Calculated properties

gaseous HfH3(SH), name: trihydrido(sulfanyl)hafnium by ωB97M-V//ωB97X-D3(BJ) => Hf 5d weight in the excess-electron MO of the relaxed anion 85 %, H 1s weight in the excess-electron MO of the relaxed anion 4 %, fraction of the excess-electron orbital not spanned by the occupied free-atom shells at the anion equilibrium geometry 6 %, root-mean-square radius of the excess electron's orbital at the optimized anion geometry 1.7 Å
gaseous HfCl4(PMe3), name: tetrachloro(trimethylphosphine)hafnium by ωB97M-V//ωB97X-D3(BJ) => Hf 5d weight in the excess-electron MO of the relaxed anion 63 %, Cl 3p weight in the excess-electron MO of the relaxed anion 11 %, Hf 6s weight in the excess-electron MO of the relaxed anion 8 %, fraction of the excess-electron orbital not spanned by the occupied free-atom shells at the anion equilibrium geometry 12 %, root-mean-square radius of the excess electron's orbital at the optimized anion geometry 1.9 Å
gaseous HfCl3(OCH2CF3), name: trichloro(2,2,2-trifluoroethoxo)hafnium by ωB97M-V//ωB97X-D3(BJ) => Hf 5d weight in the excess-electron MO of the relaxed anion 60 %, Hf 6s weight in the excess-electron MO of the relaxed anion 25 %, Cl 3p weight in the excess-electron MO of the relaxed anion 6 %, fraction of the excess-electron orbital not spanned by the occupied free-atom shells at the anion equilibrium geometry 8 %, root-mean-square radius of the excess electron's orbital at the optimized anion geometry 1.7 Å
gaseous HfCl3(SMe), name: trichloro(methanethiolato)hafnium by ωB97M-V//ωB97X-D3(BJ) => Hf 5d weight in the excess-electron MO of the relaxed anion 65 %, Hf 6s weight in the excess-electron MO of the relaxed anion 13 %, Cl 3p weight in the excess-electron MO of the relaxed anion 9 %, fraction of the excess-electron orbital not spanned by the occupied free-atom shells at the anion equilibrium geometry 9 %, root-mean-square radius of the excess electron's orbital at the optimized anion geometry 1.8 Å
gaseous Hf(MeCp)(NMe2), name: (dimethylamido)(methylcyclopentadienyl)hafnium by ωB97M-V//ωB97X-D3(BJ) => Hf 5d weight in the excess-electron MO of the relaxed anion 76 %, C 2p weight in the excess-electron MO of the relaxed anion 13 %, Hf 6s weight in the excess-electron MO of the relaxed anion 6 %, root-mean-square radius of the excess electron's orbital at the optimized anion geometry 1.9 Å
gaseous HfCp2(NH2)2, name: diamidobis(cyclopentadienyl)hafnium by ωB97M-V//ωB97X-D3(BJ) (remark: more diffuse functions might bind the anion more; the ion is at best metastable) => Hf 5d weight in the excess-electron MO of the relaxed anion 56 %, C 2p weight in the excess-electron MO of the relaxed anion 27 %, H 1s weight in the excess-electron MO of the relaxed anion 5 %, fraction of the excess-electron orbital not spanned by the occupied free-atom shells at the anion equilibrium geometry 7 %, root-mean-square radius of the excess electron's orbital at the optimized anion geometry 2.1 Å
gaseous HfMeCl2, name: dichloro(methyl)hafnium by ωB97M-V//ωB97X-D3(BJ) => Hf 5d weight in the excess-electron MO of the relaxed anion 53 %, Hf 6s weight in the excess-electron MO of the relaxed anion 39 %, fraction of the excess-electron orbital not spanned by the occupied free-atom shells at the anion equilibrium geometry 7 %, root-mean-square radius of the excess electron's orbital at the optimized anion geometry 2.1 Å
gaseous HfI(NMe2)3, name: tris(dimethylamido)iodohafnium by ωB97M-V//ωB97X-D3(BJ) (remark: the ion is at best metastable) => Hf 5d weight in the excess-electron MO of the relaxed anion 63 %, Hf 6s weight in the excess-electron MO of the relaxed anion 21 %, I 5p weight in the excess-electron MO of the relaxed anion 4 %, fraction of the excess-electron orbital not spanned by the occupied free-atom shells at the anion equilibrium geometry 6 %, root-mean-square radius of the excess electron's orbital at the optimized anion geometry 2.0 Å
gaseous HfBr(NMe2)2, name: bromobis(dimethylamido)hafnium by ωB97M-V//ωB97X-D3(BJ) => Hf 5d weight in the excess-electron MO of the relaxed anion 49 %, Hf 6s weight in the excess-electron MO of the relaxed anion 40 %, fraction of the excess-electron orbital not spanned by the occupied free-atom shells at the anion equilibrium geometry 6 %, root-mean-square radius of the excess electron's orbital at the optimized anion geometry 2.3 Å
gaseous HfBr(NMe2)3, name: bromotris(dimethylamido)hafnium by ωB97M-V//ωB97X-D3(BJ) (remark: the ion is at best metastable) => Hf 5d weight in the excess-electron MO of the relaxed anion 62 %, Hf 6s weight in the excess-electron MO of the relaxed anion 23 %, fraction of the excess-electron orbital not spanned by the occupied free-atom shells at the anion equilibrium geometry 5 %, root-mean-square radius of the excess electron's orbital at the optimized anion geometry 2.0 Å
gaseous Hf(MeCp)2, name: bis(methylcyclopentadienyl)hafnium by ωB97M-V//ωB97X-D3(BJ) (remark: more diffuse functions might bind the anion more) => Hf 5d weight in the excess-electron MO of the relaxed anion 63 %, C 2p weight in the excess-electron MO of the relaxed anion 21 %, Hf 6s weight in the excess-electron MO of the relaxed anion 6 %, fraction of the excess-electron orbital not spanned by the occupied free-atom shells at the anion equilibrium geometry 10 %, root-mean-square radius of the excess electron's orbital at the optimized anion geometry 2.3 Å
gaseous Hf(MeCp)2(OMe), name: methoxobis(methylcyclopentadienyl)hafnium by ωB97M-V//ωB97X-D3(BJ) (remark: more diffuse functions might bind the anion more) => Hf 5d weight in the excess-electron MO of the relaxed anion 55 %, C 2p weight in the excess-electron MO of the relaxed anion 26 %, Hf 6s weight in the excess-electron MO of the relaxed anion 13 %, root-mean-square radius of the excess electron's orbital at the optimized anion geometry 2.2 Å
gaseous HfBr4, name: hafnium tetrabromide by ωB97M-V//ωB97X-D3(BJ) => Hf 5d weight in the excess-electron MO of the relaxed anion 62 %, Hf 6s weight in the excess-electron MO of the relaxed anion 14 %, Br 4p weight in the excess-electron MO of the relaxed anion 13 %, fraction of the excess-electron orbital not spanned by the occupied free-atom shells at the anion equilibrium geometry 10 %, root-mean-square radius of the excess electron's orbital at the optimized anion geometry 1.8 Å
gaseous HfCl(OEt), name: chloro(ethoxo)hafnium by ωB97M-V//ωB97X-D3(BJ) => Hf 5d weight in the excess-electron MO of the relaxed anion 94 %, fraction of the excess-electron orbital not spanned by the occupied free-atom shells at the anion equilibrium geometry 5 %, root-mean-square radius of the excess electron's orbital at the optimized anion geometry 1.6 Å
gaseous Hf(OMe)4, name: tetramethoxohafnium by ωB97M-V//ωB97X-D3(BJ) (remark: the ion is at best metastable) => Hf 5d weight in the excess-electron MO of the relaxed anion 48 %, Hf 6s weight in the excess-electron MO of the relaxed anion 35 %, O 2p weight in the excess-electron MO of the relaxed anion 5 %, fraction of the excess-electron orbital not spanned by the occupied free-atom shells at the anion equilibrium geometry 9 %, root-mean-square radius of the excess electron's orbital at the optimized anion geometry 2.1 Å
gaseous Hf(OtBu)4, name: tetrakis(tert-butoxo)hafnium by ωB97M-V//ωB97X-D3(BJ) (remark: the ion is at best metastable) => Hf 5d weight in the excess-electron MO of the relaxed anion 57 %, Hf 6s weight in the excess-electron MO of the relaxed anion 33 %, fraction of the excess-electron orbital not spanned by the occupied free-atom shells at the anion equilibrium geometry 4 %, root-mean-square radius of the excess electron's orbital at the optimized anion geometry 1.9 Å